the gas-phase reaction CH3CH2OH + Si(OH)3(Si(OH)3) → SiH(OH)3 + Si(OH)3(OCH2CH3) (second reactant: a molecular model of an oxygen vacancy, which is an Si-Si bond; surface modeled: silica) was studied in ωB97X-D3(BJ), where its activation entropy at 298 K and 1 bar (from separated reactants, singlet path) equals -194.9 J/(mol K) and its zero-point contribution to the activation enthalpy (from separated reactants, singlet path) equals 7.5 kJ/mol.
the gas-phase reaction MoO2Br2 + Si(OH)2(OSiH3)2 → MoO(OSi(OH)(OSiH3)2)(OH)Br2 (second reactant: a molecular model of a geminal silanol; surface modeled: silica) was studied in ωB97X-D3(BJ), where its activation entropy at 298 K and 1 bar (from separated reactants, singlet path) equals -220.6 J/(mol K) and its zero-point contribution to the activation enthalpy (from separated reactants, singlet path) equals -3.9 kJ/mol.
the gas-phase reaction HfCl4 + cyclo[NHSiH2NHSiH2] → Hf(NHSiH2NHSiH2Cl)Cl3 (second reactant: a molecular model of a silazane ring of two Si; surface modeled: silicon nitride) was studied in ωB97X-D3(BJ) (remark: a structure keeps a stray imaginary mode), where its activation entropy at 298 K and 1 bar (from separated reactants, singlet path) equals -172.3 J/(mol K) and its zero-point contribution to the activation enthalpy (from separated reactants, singlet path) equals 7.7 kJ/mol.
Within ωB97X-D3(BJ), gas-phase silyl group transfer between RhH(CO)4 and Si2H6 producing Rh(SiH3)(CO)4 and SiH4 is found to have an activation entropy at 298 K and 1 bar (from separated reactants, singlet path) of -155.6 J/(mol K) and a zero-point contribution to the activation enthalpy (from separated reactants, singlet path) of 0.3 kJ/mol.
Within ωB97X-D3(BJ), the gas-phase protolysis Ir(C2H4)2Cp + HCOOH → Ir(C2H4)2(HCOO) + CpH is found to have an activation entropy at 298 K and 1 bar (from separated reactants, singlet path) of -185.3 J/(mol K) and a zero-point contribution to the activation enthalpy (from separated reactants, singlet path) of -9.3 kJ/mol.
the gas-phase reaction Hf(CH3)2Cp2 + SiF(OSiH3)3 → Hf(CH3)Cp2F + Si(CH3)(OSiH3)3 (second reactant: a molecular model of a fluoride; surface modeled: silica) was studied in ωB97X-D3(BJ), where its activation entropy at 298 K and 1 bar (from separated reactants, singlet path) equals -226.5 J/(mol K) and its zero-point contribution to the activation enthalpy (from separated reactants, singlet path) equals 9.5 kJ/mol.
Within ωB97X-D3(BJ), the gas-phase silylation Nb(N(CH3)2)5 + SiH4 → Nb(N(CH3)2)4(SiH3) + HN(CH3)2 is found to have an activation entropy at 298 K and 1 bar (from separated reactants, singlet path) of -152.1 J/(mol K) and a zero-point contribution to the activation enthalpy (from separated reactants, singlet path) of 4.7 kJ/mol.
the gas-phase oxidative addition of HCl to Rh(Me-amd)(CO)2 to give RhH(Me-amd)Cl(CO)2 (Me-amd: N,N'-dimethylacetamidinate) was studied in ωB97X-D3(BJ), where its activation entropy at 298 K and 1 bar (from separated reactants, singlet path) equals -152.9 J/(mol K) and its zero-point contribution to the activation enthalpy (from separated reactants, singlet path) equals 2.1 kJ/mol.
Within ωB97X-D3(BJ), the gas-phase reaction CoCp(CO) + Si(NH2)4 → CoH(NHSi(NH2)3)Cp(CO) (second reactant: a molecular model of an amino group; surface modeled: silicon nitride) is found to have an activation entropy at 298 K and 1 bar (from separated reactants, triplet path) of -155.8 J/(mol K) and a zero-point contribution to the activation enthalpy (from separated reactants, triplet path) of -12.5 kJ/mol.
the gas-phase reaction SiCl(CH3)3 + cyclo[NHSiH2NHSiH2] → Si(CH3)3(NHSiH2NHSiH2Cl) (second reactant: a molecular model of a silazane ring of two Si; surface modeled: silicon nitride) was studied in ωB97X-D3(BJ) (remark: a structure keeps a stray imaginary mode), where its activation entropy at 298 K and 1 bar (from separated reactants, singlet path) equals -187.9 J/(mol K) and its zero-point contribution to the activation enthalpy (from separated reactants, singlet path) equals 10.4 kJ/mol.
Within ωB97X-D3(BJ), the metathesis reaction Si(CH3)4 + Si2H6 → SiH(CH3)3 + CH3SiH2SiH3 in the gas phase is found to have an activation entropy at 298 K and 1 bar (from separated reactants, singlet path) of -155.2 J/(mol K) and a zero-point contribution to the activation enthalpy (from separated reactants, singlet path) of 8.8 kJ/mol.
Within ωB97X-D3(BJ), the gas-phase oxidative addition Ru(C2H5)Cp(CO) + SiH2Cl2 → RuH(SiHCl2)(C2H5)Cp(CO) is found to have an activation entropy at 298 K and 1 bar (from separated reactants, singlet path) of -160.8 J/(mol K) and a zero-point contribution to the activation enthalpy (from separated reactants, singlet path) of 2.8 kJ/mol.
the gas-phase reaction CH3CH2SH + SiH(OSiH3)3 → H2 + Si(OSiH3)3(SCH2CH3) (second reactant: a molecular model of a hydride; surface modeled: silica) was studied in ωB97X-D3(BJ), where its activation entropy at 298 K and 1 bar (from separated reactants, singlet path) equals -202.2 J/(mol K) and its zero-point contribution to the activation enthalpy (from separated reactants, singlet path) equals -1.6 kJ/mol.
Within ωB97X-D3(BJ), the gas-phase ligand exchange Al(CH3CH(CH3)O)(CH3)2 + SiH2Cl2 → Al(CH3CH(CH3)O)(CH3)Cl + SiH2ClCH3 is found to have an activation entropy at 298 K and 1 bar (from separated reactants, singlet path) of -205.7 J/(mol K) and a zero-point contribution to the activation enthalpy (from separated reactants, singlet path) of 7.2 kJ/mol.
Within ωB97X-D3(BJ), the gas-phase ligand exchange IrCl3 + Si2H6 → IrHCl2 + SiH3SiH2Cl is found to have an activation entropy at 298 K and 1 bar (from separated reactants, triplet path) of -176.6 J/(mol K) and a zero-point contribution to the activation enthalpy (from separated reactants, triplet path) of 6.9 kJ/mol.
the gas-phase reaction Al(CH3)3 + Si(OCH3)(OSiH3)3 → Al(OSi(OSiH3)3)(CH3)2 + C2H6 (second reactant: a molecular model of a methoxy group; surface modeled: silica) was studied in ωB97X-D3(BJ), where its activation entropy at 298 K and 1 bar (from separated reactants, singlet path) equals -206.0 J/(mol K) and its zero-point contribution to the activation enthalpy (from separated reactants, singlet path) equals 1.5 kJ/mol.
gas-phase abstraction from Al(CH3)2Cl by atomic chlorine to form Al(CH2)(CH3)Cl and HCl was studied in ωB97X-D3(BJ), where its activation entropy at 298 K and 1 bar (from separated reactants, doublet path) equals -120.7 J/(mol K) and its zero-point contribution to the activation enthalpy (from separated reactants, doublet path) equals -13.4 kJ/mol.
the gas-phase oxygen transfer MoO2F2 + CO → MoOF2 + CO2 was studied in ωB97X-D3(BJ), where its activation entropy at 298 K and 1 bar (from separated reactants, singlet path) equals -148.6 J/(mol K) and its zero-point contribution to the activation enthalpy (from separated reactants, singlet path) equals 5.8 kJ/mol.
the gas-phase reaction SiCl(CH3)3 + SiH3OH → Si(CH3)3(OSiH3) + HCl (second reactant: a molecular model of a lone silanol, in its smallest model; surface modeled: silica) was studied in ωB97X-D3(BJ), where its activation entropy at 298 K and 1 bar (from separated reactants, singlet path) equals -172.6 J/(mol K) and its zero-point contribution to the activation enthalpy (from separated reactants, singlet path) equals 7.0 kJ/mol.
the gas-phase reaction CoCp(CO) + C6H5OH → CoH(OC6H5)Cp(CO) (second reactant: a molecular model of a phenolic hydroxyl; surface modeled: an oxidised carbon mask, or a resist) was studied in ωB97X-D3(BJ), where its activation entropy at 298 K and 1 bar (from separated reactants, triplet path) equals -170.2 J/(mol K) and its zero-point contribution to the activation enthalpy (from separated reactants, triplet path) equals -12.6 kJ/mol.
Within ωB97X-D3(BJ), the gas-phase reaction Hf(CH3)2Cp2 + SiF(OH)(OSiH3)2 → Hf(OSiF(OSiH3)2)(CH3)2Cp + CpH (second reactant: a molecular model of a silanol beside a fluoride; surface modeled: silica) is found to have an activation entropy at 298 K and 1 bar (from separated reactants, singlet path) of -215.6 J/(mol K) and a zero-point contribution to the activation enthalpy (from separated reactants, singlet path) of -10.4 kJ/mol.
Within ωB97X-D3(BJ), the gas-phase reaction CH3C(O)OH + Si(O)(OSiH3)3 → CH2C(O)OH + Si(OH)(OSiH3)3 (second reactant: a molecular model of a non-bridging oxygen, which is an Si-O radical; surface modeled: silica) is found to have an activation entropy at 298 K and 1 bar (from separated reactants, doublet path) of -221.0 J/(mol K) and a zero-point contribution to the activation enthalpy (from separated reactants, doublet path) of -6.1 kJ/mol.
Within ωB97X-D3(BJ), the gas-phase abstraction Ru(C6H6)(chd) + Cl → Ru(cyclo[CH2CHCHCHCHCH])(C6H6) + HCl (chd: 1,3-cyclohexadiene) is found to have an activation entropy at 298 K and 1 bar (from separated reactants, doublet path) of -130.3 J/(mol K) and a zero-point contribution to the activation enthalpy (from separated reactants, doublet path) of -14.9 kJ/mol.
the gas-phase reaction Ru(C2H5)Cp(CO)2 + cyclo[OSiH2OSiH2OSiH2] → Ru(OSiH2OSiH2OSiH2CH2CH3)Cp(CO)2 (second reactant: a molecular model of a siloxane ring of three Si; surface modeled: silica) was studied in ωB97X-D3(BJ), where its activation entropy at 298 K and 1 bar (from separated reactants, singlet path) equals -188.7 J/(mol K) and its zero-point contribution to the activation enthalpy (from separated reactants, singlet path) equals -4.4 kJ/mol.